Computed values

ordered In0.8Al0.2As (I-4m2, no. 119)
functional: DFT-PBEsol
V/N: 27.0 Å³/atom